Simulation summary

r2SCAN ΔSCF run on a-InGaZnO (In:Ga:Zn = 1:4:1), Ga atom (neighbours O at 1.82, 1.84, 1.96, 2.07 and 2.26 Å; nearest metal Zn at 2.97 Å; 2.34 Å from the defect) at interstitial H (charge +1; as a hydroxyl; nearest metals Ga at 2.3 Å, Zn at 2.4 Å, Zn at 2.4 Å, Ga at 2.7 Å and Ga at 3.0 Å) (remark: not checked against measurements; a learned potential made the glass; without the cell's charged background, about 0.2 eV higher per unit of positive charge) finished: Ga 2p BE shift vs. mean Ga BE of the defect-free film = 0.36 eV